Calculated properties

With a mean-field microkinetic model on rev-vdW-DF2 (worse than guessing on published processes), we obtain for thermally activated ALD of Ir on iridium (211) with an Ir(hexafluoroacetylacetonato)(CO)₂ half-cycle followed by the H₂ half-cycle (doses: 10 Pa for 2 s then 100 Pa for 10 s, with 5 s purges, hfac: hexafluoroacetylacetonate) (remark: this model missed its lab check; every site acts as a step edge in the model; the precursor already loosens a ligand as it lands; the model has no sink for the precursor's carbon, so any that stays limits growth; no growth of Ir, with solid C favoured; that may be false, as this functional puts deposition too far uphill) a net Ir atom uptake per ALD cycle at 100 °C of 0.00 atoms/nm².